First-principles data

With r2SCAN+rVV10, we obtain for a surface O atom (bonded to Si, and to Ta of the adsorbate; level with the adsorbate-free surface's top heavy atom; one of 2 alike) beside the adsorbed product of the step O-H* + O-TaCl4* → (O)2TaCl3* + HCl (earlier: TaCl5 binds at O-H and loses Cl as HCl) on amorphous SiO2 with 4.1 OH per nm² (coverage 0.69 per nm²) (remark: one small patch, and a learned potential made the glass; the surface is metastable, as it has a lower form; the product may have lower forms) a bond length O-Si of 1.61 Å and a bond length O-Ta (to the adsorbate) of 1.89 Å.